We ran r2SCAN+U on O4 V1 W1 (space group P-1, #2) and found that its average on-site force constant of V is 279 N/m, its average on-site force constant of W is 534 N/m and its average on-site force constant of O is 227 N/m.
We ran r²SCAN on As1 Li2 Na1 O4 (space group Pmn2_1, #31) and found that its average on-site force constant of Na is 63 N/m, its average on-site force constant of Li is 76 N/m, its average on-site force constant of As is 821 N/m and its average on-site force constant of O is 258 N/m.
When Na5GeP3 (space group P21/c) is calculated with r²SCAN, the average on-site force constant of Na is 35 N/m, the average on-site force constant of Ge is 174 N/m and the average on-site force constant of P is 101 N/m.
We ran r²SCAN on Al1 Cu2 In1 S1 Se3 (space group P1, #1) and found that its average on-site force constant of Cu is 58 N/m, its average on-site force constant of In is 143 N/m, its average on-site force constant of Al is 169 N/m, its average on-site force constant of Se is 140 N/m and its average on-site force constant of S is 152 N/m.
We ran r2SCAN+U on F4 Li1 Mn1 (space group P2_1/c, #14) and found that its average on-site force constant of Li is 44 N/m, its average on-site force constant of Mn is 421 N/m and its average on-site force constant of F is 128 N/m.
When Sr2In2O5 (space group C2/m) is calculated with r²SCAN, the average on-site force constant of Sr is 137 N/m, the average on-site force constant of In is 240 N/m and the average on-site force constant of O is 142 N/m.
We ran r2SCAN+rVV10 on Ga2 S1 Te2 (space group Cc, #9) and found that its average on-site force constant of Ga is 145 N/m, its average on-site force constant of Te is 118 N/m and its average on-site force constant of S is 132 N/m.
When Ca3 Li1 O6 Ru1 (space group R-3c, #167) is calculated with r²SCAN, the average on-site force constant of Li is 40 N/m, the average on-site force constant of Ca is 126 N/m, the average on-site force constant of Ru is 618 N/m and the average on-site force constant of O is 176 N/m.